amorphous SiO2 with 4.1×10¹⁴ F atoms/cm², ligand transfer F* + SnCl4 → Cl* + SnFCl3, which hands Cl to a top Si atom (originally bonded to 3 O and 1 F), 1.45 nm² cell; RPBE//r2SCAN+rVV10 (remark: r2SCAN+rVV10 missed its lab check on barriers; one patch of a glass that a learned potential made; the surface is metastable, as it has a lower form); activation barrier (from the adsorbed state): 1.65 eV; transition-state energy (relative to the separated reactants): 2.06 eV; reverse barrier (from the adsorbed products): 0.05 eV; overall barrier (largest rise from any state to a later one, desorption included): 2.06 eV
β-Si3N4(0001) with 6.0 NH2 and 6.0 NH per nm², reaction N-Ta(NH2)(NMe2)3* + NH3 → N-Ta(NH2)2(NMe2)2* + HNMe2 (co-reactant's ligand exchange; following N-H* + Ta(NMe2)5 → N-Ta(NMe2)4* + HNMe2 and then N-Ta(NMe2)4* + NH3 → N-Ta(NH2)(NMe2)3* + HNMe2; the grafted Ta is bonded to one NH of the surface), 1.50 nm² cell; HSE06-D3(BJ)//r2SCAN+rVV10 (remark: r2SCAN+rVV10 missed its lab check on barriers); activation barrier (from the adsorbed state): 0.85 eV; transition-state energy (relative to the separated reactants): 0.45 eV; reverse barrier (from the adsorbed products): 0.40 eV; overall barrier (largest rise from any state to a later one, desorption included): 0.85 eV
hydroxylated β-Ga2O3(010), with 5.8 terminal OH and 5.8 bridging OH per nm², etch step *Ga + *OH + HCl(g) + H2O(g) → *Ga-Cl + H2O(g) + H2O(g) (HCl turning OH into H2O, with H2O as the proton's relay), 1.37 nm² cell; r2SCAN+rVV10 (remark: not checked against measurements; no saddle was found; the barrier from the intact adsorbed state is unknown); activation barrier (from the start of the path): 0.00 eV
clean (10-10) surface of ruthenium, etch step HF(g) → F (on 1 Ru) + H (on 3 Ru) (HF breaking its H-F bond), 0.92 nm² cell; RPBE//r2SCAN+rVV10 (remark: not checked against measurements; its electronic state is in doubt; r2SCAN+rVV10's magnetism here may be an artefact); activation barrier (from the adsorbed state): 0.39 eV; transition-state energy (relative to the separated reactants): 0.31 eV; reverse barrier: 0.95 eV
dimerized Si0.5Ge0.5(100)-(2×1) with all dimer atoms singly capped by hydrogen, etch step (*GeH)(*Si)2Si(OH) + H2O(g) → (*GeH)(*Si)Si(OH)2 + *SiH (H2O breaking the Si-Si back bond), at the Si that starts bonded to O at 1.66, Si at 2.35, Si at 2.36 and Ge at 2.47 Å, whose 2.36 Å bond breaks, 1.22 nm² cell; RPBE//r2SCAN+rVV10 (remark: r2SCAN+rVV10 missed its lab check on barriers; one random arrangement of the alloy); activation barrier (from the adsorbed state): 1.68 eV; transition-state energy (relative to the separated reactants): 1.54 eV; reverse barrier: 1.47 eV
hydroxylated bixbyite In2O3(111), with 3.4 bridging OH per nm², reaction O-H* + ZrCl4 → O-ZrCl3* + HCl (first ligand exchange), 1.78 nm² cell; HSE06-D3(BJ)//r2SCAN+rVV10 (remark: r2SCAN+rVV10 missed its lab check on barriers; no saddle was found); activation barrier (from the adsorbed state): 2.09 eV
slab of Ge(111) whose top-layer atoms are each capped with one H, etch step Br2(g) → Br (on a further Ge) + Br (on a further Ge), with the surface's Ge-Ge and Ge-Ge parted, and Ge-H formed (the first reaction of Br2 near the Ge-Ge back bond of (*Ge)GeBr3), 1.25 nm² cell; RPBE//r2SCAN+rVV10 (remark: r2SCAN+rVV10 missed its lab check on barriers; a lower path may exist; another bond may react more easily); activation barrier (from the adsorbed state): 0.71 eV; transition-state energy (relative to the separated reactants): 0.96 eV; reverse barrier: 0.68 eV; overall barrier (largest rise from any state to a later one): 0.96 eV
fluorinated rutile SnO2(110) surface with F coverage of 9.3 nm⁻², ligand transfer F* + Si(CH3)4 → CH3* + SiF(CH3)3, which hands CH3 to a top Sn atom (originally bonded to 5 O and 1 F), 1.29 nm² cell; r2SCAN+rVV10 (remark: this method missed its lab check on barriers; a higher saddle may lie on the way; a lower path may exist; sensitive to the slab's thickness); activation barrier (from the adsorbed state): 1.25 eV; transition-state energy (relative to the separated reactants): 0.74 eV; reverse barrier (from the adsorbed products): 1.52 eV